Within TM, NbIr2Cu [I4/mmm] is found to have a density of states within about 0.2 eV of the Fermi level of 0.569 states/eV per atom and a mean Fermi velocity of 5.041 10⁵ m/s.
Rh2Al2Sn [P-3m1, trigonal] was studied in PBEsol, where its density of states within about 0.2 eV of the Fermi level equals 0.424 states/eV per atom.
Within r2SCAN+SOC, Hf2Pb [I4/mmm, tetragonal] is found to have a density of states within about 0.2 eV of the Fermi level of 0.486 states/eV per atom and a mean Fermi velocity of 3.533 10⁵ m/s.
Mo2TiSi3 [Amm2, orthorhombic] (-1.5% strain applied along the [010] axis) was studied in MS-PBEl, where its density of states within about 0.2 eV of the Fermi level equals 0.141 states/eV per atom, its energy relative to the unstrained cell equals 3.423 meV/atom and its uniaxial stress, positive in tension equals -5.008 GPa.
Ti3Ru [Immm, orthorhombic] was studied in LDA, where its density of states within about 0.2 eV of the Fermi level equals 1.144 states/eV per atom and its mean Fermi velocity equals 2.631 10⁵ m/s.
Pd3In [P63/mmc] was studied in PBEsol, where its density of states within about 0.2 eV of the Fermi level equals 0.834 states/eV per atom, its shear modulus (Hill average) equals 44.25 GPa, its Young's modulus (Hill average) equals 122.3 GPa, its elastic constant C11 equals 228.0 GPa, its elastic constant C12 equals 156.1 GPa and its elastic constant C13 equals 124.3 GPa.
MoIrSi [Imma, orthorhombic] (keeping the MoIrAl lattice) was studied in WC, where its density of states within about 0.2 eV of the Fermi level equals 0.577 states/eV per atom.
Pt2AgAu5 [I4/mmm, tetragonal] (uniaxial ε_[110] = -3%, ε_⊥ = 0) was studied in r²SCAN, where its density of states within about 0.2 eV of the Fermi level equals 0.372 states/eV per atom, its energy relative to the unstrained cell equals 9.585 meV/atom and its uniaxial stress, positive in tension equals -6.313 GPa.
Within r2SCAN+D3(BJ), Ag5Pd [R32, rhombohedral] is found to have a density of states within about 0.2 eV of the Fermi level of 0.264 states/eV per atom.
Ni3ZnC [Pm-3m, cubic] ((001) biaxial strain, ε = +1.6%) was studied in LDA, where its density of states within about 0.2 eV of the Fermi level equals 0.932 states/eV per atom, its energy relative to the unstrained cell equals 7.443 meV/atom and its mean in-plane stress, positive in tension equals 7.191 GPa.
MgTi5 [P-6m2, hexagonal] (at a pressure of 15 GPa) was studied in PBEsol, where its density of states within about 0.2 eV of the Fermi level equals 0.943 states/eV per atom.
Zn4HgO5 [I4/m] was studied in AM05, where its density of states within about 0.2 eV of the Fermi level equals 0.100 states/eV per atom.